Simulation summary

Formula; Case; Functional; Remark; Activation energy relative to the separately adsorbed reactants [eV]
the reaction Rh(acac)(cod)* + O* → Rh(cyclo[CH2CH2CHCHCH2CHCHCH])(acac)* + OH* on Rh(111) precovered with 5.1 O per nm²; 1.57 nm² cell, acac: acetylacetonate, cod: 1,5-cyclooctadiene; optB88-vdW//rev-vdW-DF2; the same calculation in rev-vdW-DF2 missed its lab check on clean surfaces' barriers; 1.24